DFT results

With r2SCAN+rVV10, we obtain for a nanosheet of monoclinic ordered SnPtS0.5Se3.5 (space group No. 8) (1 layer) (remark: doubtful) an ionisation energy of 5.89 eV.
Calculations on the (11-20) hexagonal lead(II) telluride surface (space group No. 194) (13.5 Å film) with HISS yield an ionisation energy of 4.86 eV. Measurements on PbTe (Fm-3m) find an ionisation energy of 5 eV (photoemission threshold).
Calculations on the (010) monoclinic ordered Ga0.2Al0.8P0.8As0.2 surface (space group No. 8) (5.8 Å film) with HSE06 yield an ionisation energy of 6.01 eV.
With r2SCAN-L, we obtain for a sheet of Cu2CrS4 (space group I-42m) (1 layer) an ionisation energy of 5.46 eV.